DFT results

a-SiO₂ (4.1 OH/nm²), band of the O-H stretch of OH bonded to Hf (one mode per cell) at the reacting site after the step (O)2HfCl2* + H2O → (O)2HfCl(OH)* + HCl (earlier: HfCl4 binds at O-H and loses Cl as HCl, then the grafted group loses Cl as HCl to another O-H), in-plane cell area of 1.5 nm²
functional: DFT (PBEsol)
remark: not checked against measurements; one small patch, and a learned potential made the glass; the product may have lower forms; rough, from few k-points
in-plane IR intensity per cell (x + y): 130 km/mol

β-Si₃N₄(0001) (NH₂: 6.0 nm⁻², NH: 6.0 nm⁻²), band of the free N-H stretch of weakly hydrogen-bonded NH2 bonded to Si (one mode per cell) at the reacting site before the step N-HfCl2(NH2)* + NH3 → N-HfCl(NH2)2* + HCl (earlier: HfCl4 binds at N-H and loses Cl as HCl, then NH3 replaces the grafted group's Cl with NH2, releasing HCl), in-plane cell area of 1.5 nm²
functional: DFT (PBEsol)
remark: not checked against measurements; rough, from few k-points
in-plane IR intensity per cell (x + y): 39 km/mol

Si(100)-(2×1) with coadsorbed OH and H (one pair per dimer, all OH along one edge of the dimer row), band of the antisymmetric Hf-Cl stretch of Cl bonded to Hf (one mode per cell) at the reacting site after the step O-H* + O-HfCl3* → (O)2HfCl2* + HCl (earlier: HfCl4 binds at O-H and loses Cl as HCl), in-plane cell area of 1.2 nm²
functional: rev-vdW-DF2
remark: not checked against measurements; the product may have lower forms
surface-normal component of the infrared intensity per cell: 8.5 km/mol

amorphous InGaZnO4 with 6.9 OH per nm², band of the symmetric Al-C stretch of CH3 bonded to Al (mixed with the rock of CH3 bonded to Al; one mode per cell) at the reacting site before the step O-H* + O-AlMe2* → (O)2AlMe* + CH4 (earlier: AlMe3 monomer binds at O-H and loses Me as CH4), 1.2 nm² cell
functional: DFT (PBEsol)
remark: not checked against measurements; one small patch, and a learned potential made the glass
surface-normal component of the infrared intensity per cell: 0.1 km/mol

clean Mo(110) surface, band of the antisymmetric Si-C stretch of CH3 bonded to Mo and Si (one mode per cell) at the reacting site before the step Cl* + SiMe3* → SiMe3Cl (earlier: SiMe3Cl dissociates at its bond to Cl), in-plane cell area of 1.1 nm²
functional: r2SCAN+rVV10
remark: not checked against measurements
surface-normal component of the infrared intensity per cell: 0.0 km/mol

hydroxylated monoclinic HfO2(-111), with 2.3 terminal OH and 2.3 bridging OH per nm², band of the Hf-O stretch of OH bonded to Al and Hf (one mode per cell) at the reacting site after the step O-H* + AlEt3 → O-AlEt2* + C2H6, 1.3 nm² cell
functional: rev-vdW-DF2
remark: not checked against measurements; the product may have lower forms
surface-normal component of the infrared intensity per cell: 3.6 km/mol

hydroxylated α-Al₂O₃(0001) with a bridging OH density of 15.3 nm⁻², band of the Mo-F stretch of F bonded to Mo (mixed with the Al-O stretch of OH bonded to two Al; the lower in wavenumber of 2 such; one mode per cell) at the reacting site before the step O-H* + O-MoF5* → (O)2MoF4* + HF (earlier: MoF6 binds at O-H and loses F as HF), in-plane cell area of 1.4 nm²
functional: DFT (PBEsol)
remark: not checked against measurements; less sure, as it couples to atoms that were held
surface-normal component of the infrared intensity per cell: 10 km/mol

Ir(111), with a quarter layer of O in fcc hollows (2×2), band of the umbrella of CH3 bonded to Pt (the lower in wavenumber of 2 such; 2 modes per cell) at the reacting site after the step Pt(MeCp)Me3 → C9H15Pt* + H* (Pt(MeCp)Me3 dissociates at a C-H bond of the ring's methyl), in-plane cell area of 1.0 nm²
functional: r2SCAN+rVV10
remark: not checked against measurements; the product may have lower forms
surface-normal component of the infrared intensity per cell: 1.9 km/mol